Task: estimate the vdW-DF2 result for Sr<sub>2</sub>AsCl in R-3m (+1% biaxial strain parallel to (0001)).
Answer: energy relative to the unstrained structure 1.061 meV per atom and mean biaxial stress (tension positive) 0.602 GPa

Q: What does DFT-r2SCAN give for TiCoGe in P-62m (-3.6% uniaxial strain along [11-20])?
A: The cell volume per atom is 13.3 Å³/atom.

Task: estimate the EV93 result for Ga5In3P8 in P3m1.
Answer: directional harmonic mean hole mass ⟨1/m<sub>h</sub>*⟩⁻¹ 0.356 m₀

Task: estimate the DFT-HSE06 result for titanium (Ti) in Pm-3n.
Answer: magnetization M 1.02 μ_B/atom

Q: What does rev-vdW-DF2 give for MoCuNi2 in I4/mmm?
A: The calculated electronic band gap is 0.00 eV.

Task: estimate the MS-PBEl result for Pt<sub>2</sub>Ru<sub>4</sub>WTa in C2/m.
Answer: cell volume per atom 14.4 Å³/atom

Q: What does DFT-PBEsol give for AlIn<sub>2</sub>NAs<sub>2</sub> in I-4m2?
A: The Voigt–Reuss–Hill shear modulus is 33.99 GPa, the Young's modulus (Voigt–Reuss–Hill average) is 89.18 GPa, the C11 is 135.7 GPa, the C12 is 41.46 GPa, the C13 is 63.35 GPa and the C33 is 104.5 GPa.

Task: estimate the GFN1-xTB (tight binding) result for B<sub>4</sub>N<sub>2</sub>PAs in R3m (under uniaxial strain of -1% in the [0001] direction).
Answer: cell volume per atom 9.2 Å³/atom